{"formula": "4H-silicon carbide", "case": "lead replacing carbon (Pb_C), 4H polytype, hexagonal (h) C site, neutral, 1e20 defects/cm³", "xc": "PBEsol (partly with r2SCAN force constants) + T-matrix and Boltzmann transport", "remark": "the same calculation in r2SCAN missed its lab check; from a small supercell, whose images affect the defect strongly", "mean phonon scattering rate at 2 THz due solely to defect-induced IFC changes [ns⁻¹]": 0.16, "mean phonon scattering rate at 3 THz due solely to defect-induced IFC changes [ns⁻¹]": 0.87, "mean phonon scattering rate at 4 THz due solely to defect-induced IFC changes [ns⁻¹]": 3.2, "mean phonon scattering rate at 6 THz due solely to defect-induced IFC changes [ns⁻¹]": 45, "mean phonon scattering rate at 8 THz due solely to defect-induced IFC changes [ns⁻¹]": 170, "mean phonon scattering rate at 12 THz due solely to defect-induced IFC changes [ns⁻¹]": 100}